Computed values

Cd$_{2}$SSe in P3m1, trigonal, (11$\bar{2}$0) surface, film 4.2 angstroms in thickness by PBE0@PBE => E$_{vac}$ − E$_{VBM}$ 7.01 eV
BaSr$_{3}$Zr$_{2}$O$_{8}$ in Amm2, orthorhombic by rigid-ion Morse (force field) (remark: doubtful: the cell and its end members may not have kept one structure) => enthalpy of mixing ΔH$_{mix}$ from the I4/mmm end members Sr$_{2}$ZrO$_{4}$ and Ba$_{2}$ZrO$_{4}$ 5.998 meV per atom
pyrite-type PdS2 in Pa-3, Cl substituting for S, 1 in 16 by PET-OMat-S (machine-learned potential) => energy of substitution 0.40 eV
Sn$_{3}$GeSi$_{2}$ in Imm2, orthorhombic, (010) surface, H-terminated 4.3 Å slab by DFT (PBE) => slab thickness between the outermost non-H nuclei 2.120 angstrom, shortest distance between non-H atoms 2.495 angstrom
Ba4SnPb3S8 in P1 by HSEsol (remark: doubtful: it includes the strain energy of another functional's geometry) => enthalpy of mixing ΔH$_{mix}$ from the P21/c end members BaSnS$_{2}$ and BaPbS$_{2}$ 0.474 meV per atom
CuSn$_{4}$ in Ccce, orthorhombic by DFT (PBE) => heat of formation 0.03 eV atom⁻¹
beta-MoSi$_{2}$, (0001) surface, film 11.0 angstroms in thickness by DFT (PBEsol) => mean nearest-neighbor separation 2.493 angstrom, extent of the slab's atomic coordinates along the surface normal 8.827 angstrom, shortest nearest-neighbor distance 2.437 angstrom
HgInGaTe$_{4}$ in I$\bar{4}$, tetragonal by HSE06@PBE => theoretical bandgap energy 1.07 eV
Mg$_{4}$Ni$_{3}$ in C2/m, monoclinic, (001) surface, film 10.7 angstroms in thickness by DFT (PBEsol) => surface energy per unit area 0.95 J m⁻²
2H-CuInO$_{2}$ in P6$_{3}$/mmc, hexagonal, Mg incorporated on the Cu sublattice, 1 of 8 replaced by DFT (PBEsol) => theoretical electronic gap between occupied and empty levels 0.000 eV
Cs$_{3}$VCr$_{2}$F$_{12}$ in Amm2, orthorhombic by HSE03 => highest spin magnetic moment among all atomic sites 2.370 μ_B
fcc Cu, (111) surface, film 12.4 angstroms in thickness by DFT (PBEsol) => mean nearest-neighbor separation 2.522 angstrom, extent of the slab's atomic coordinates along the surface normal 10.29 angstrom, shortest nearest-neighbor distance 2.520 angstrom
VMoN$_{2}$ in P$\bar{6}$m2, hexagonal, Sb incorporated on the Mo sublattice, 1 of 8 replaced by optB88-vdW (remark: doubtful: the average over energy may be far from the value at the Fermi level itself, and can even change the other way) => electronic density of states near the Fermi level (within about 0.4 eV) 0.522 states/eV per atom
In$_{3}$NP$_{2}$ in P3m1, trigonal, (11$\bar{2}$0) surface, film 5.9 angstroms in thickness by PET-OMat-S (machine-learned potential) => surface energy per unit area 0.56 J m⁻²
Ca2ZnCdO4 in P-42m by DFT (PBE) (remark: doubtful: the cell and its end members may not have kept one structure) => enthalpy of mixing ΔH$_{mix}$ from the P$\bar{4}$3m end members ZnCd$_{3}$O$_{4}$ and Ca$_{3}$ZnO$_{4}$ -23.20 meV per atom
GaAs in Cmc2$_{1}$, orthorhombic, neutral missing As atom, 32-atom supercell at +1% (10$\bar{1}$0) epitaxial strain by DFT (r2SCAN) (remark: doubtful: the moment doesn't fit the electron count, so bands are partly filled on this k-mesh) => net magnetic moment of the simulation cell (spin only) 0.630 μ_B, highest spin magnetic moment among all atomic sites 0.062 μ_B
ScAlCl$_{6}$ in R$\bar{3}$, rhombohedral by hybrid DFT (HSE06) => theoretical bandgap energy 4.43 eV
ZrO$_{2}$, (100)-oriented slab, ≈8-Å-thick layer by DFT (PBEsol) => a 3.570 angstrom, cell length b 3.570 angstrom, mean nearest-neighbor separation 2.019 angstrom, vertical distance between the top and bottom atoms 7.188 angstrom
wurtzite LiBr in P6$_{3}$mc, hexagonal, neutral missing Br atom, 36-atom host supercell, Li-rich regime by r2SCAN+rVV10 (remark: doubtful: it includes the strain energy of another functional's geometry) => formation energy 0.99 eV
NaH in Fm$\bar{3}$m, cubic, (001) surface, film 7.2 angstroms in thickness by PET-MAD-S 1.6+D3(BJ) (machine-learned potential) => surface energy per unit area 0.40 J m⁻²
BiSbSeTe$_{2}$ in R3m, rhombohedral, two-dimensional crystal, 3 layers thick by DFT-LDA (remark: doubtful) => electron affinity (EA) 4.85 eV
Al$_{3}$GaSb$_{4}$ in P$\bar{4}$3m, cubic by PET-OMat-S (machine-learned potential) => bulk modulus B 49 GPa
TaMoS4 in P-6m2, neutral Cu interstitial, 24-atom cell by rev-vdW-DF2 => largest displacement of a host atom 0.218 angstrom
MgZnO$_{2}$ in Pmn2$_{1}$, orthorhombic, (100) surface, film 8.3 angstroms in thickness by PBE+D3(BJ) (remark: doubtful: it includes the strain energy of another functional's geometry) => surface energy per unit area 1.56 J m⁻²